DFT results

Within r2SCAN+rVV10, ZrW₂O₇ (zirconium tungsten oxide) (P1̄) is found to have a formation energy of -2.7 eV per atom.